Simulation summary

formula  space group  system  functional  remark  substitutional energy [eV]
Zn₃S₂Se  P4̄m2  Te substituting for Se (TeSe), 1 in every 8 substituted  SG4  doubtful: it includes the strain energy of another functional's geometry  0.85
Ag₄RhSc₅  P4/mmm  Ti substituting for Sc (TiSc) (next to 8 Ag), 1 in every 20 substituted  r2SCAN+D3(BJ)  doubtful: it includes the strain energy of another functional's geometry  0.86
IrFe₃Sc₂  R3̄m  Co substituting for Fe (CoFe), 1 in every 12 substituted  r²SCAN  doubtful  -0.15
chalcopyrite magnesium germanium diarsenide  -  Au substituting for Mg (AuMg), 1 in every 8 substituted  MACE-MPA-0 (machine-learned potential)  -  1.11